* isolated system of one neutral lanthanum atom and one neutral rhenium atom, lowest-lying state found, classical elastic scattering, repulsive part of the interaction, La initially at rest, vs. Re lab kinetic energy: scalar-relativistic r²SCAN (remark: not checked against measurements) S$_{n}$(E = 234 eV) 615 eV Å², S$_{n}$(E = 702 eV) 1270 eV Å², S$_{n}$(E = 2341 eV) 2510 eV Å², S$_{n}$(E = 7022 eV) 4260 eV Å²